Calculated properties

formula	symmetry	system	lab value	theory	remark	result
Ti2CO	R-3m	-	-	r2SCAN, for the best-conducting or the mean polarisation	above a zero of ε1 at 2.71 eV that is too damped to count	energy of the lowest plasmon for the best-conducting or the mean polarisation 11.12 eV
YTi₂Ga₄	I4/mmm	-	-	r2SCAN+rVV10	-	spin polarisation of the current, negative for the minority spin 0.0 %; root-mean-square Fermi velocity 3.11 10⁵ m/s; lowest plasma frequency of any direction 2.56 eV; resistivity times mean free path 22.4 10⁻¹⁶ Ω m²; resistivity times mean free path, along the best axis 19.3 10⁻¹⁶ Ω m²; resistivity times mean free path, along the worst axis 24.3 10⁻¹⁶ Ω m²
SrMgZn₄P₄	P2₁/m	-	-	r2SCAN	-	electronic permittivity 10.28; lowest optical vibration at Γ 70 cm⁻¹; highest vibration at Γ, with the longitudinal shift 348 cm⁻¹; mean frequency of the polar vibrations 131 cm⁻¹
SrMgAsH	P3m1	temperature: 600, doping: 20	-	r2SCAN	-	conductivity mass with 10²⁰ electrons per cm³ at 600 K 0.40 mₑ; complexity factor with 10²⁰ electrons per cm³ at 600 K 6.4; peak power factor with electrons at 600 K for 10 fs along the best axis 65.1 μW/(cm K²); conductivity mass with 10²⁰ holes per cm³ at 600 K 0.67 mₑ; complexity factor with 10²⁰ holes per cm³ at 600 K 0.9; peak power factor with holes at 600 K for 10 fs along the best axis 10.3 μW/(cm K²)
TlBiO₂	R3̄m	-	-	r2SCAN	-	density 10.14 g/cm³; cohesive energy 3.42 eV/atom; states at Fermi level 0.004 per eV per atom
CeHg₃Se₂F₆	P3̄m1	-	-	r2SCAN+D4	-	net magnetic moment 0.0 μB/atom
NaAlSiO4	Pca21	-	NaAlSiO4 (carnegieite): size of the birefringence 0.004 (single crystal, at 589 nm); NaAlSiO4 (nepheline, P63): refractive index 1.537 (at 589 nm)	HSE06, on the structure from r2SCAN+rVV10, of the electrons alone, at long wavelengths	-	refractive index in HSE06 1.513; birefringence in HSE06 0.003
CsMg₄SnSb₂	P4/mmm	-	-	r2SCAN	-	density 3.84 g/cm³; energy above competing phases 56 meV/atom; cohesive energy 2.47 eV/atom; states at Fermi level 0.38 per eV per atom